DFT results

According to PBEsol, ilmenite-type TiSnO3 (space group R-3, #148) has a mass per unit volume of 4.64 g/cm³.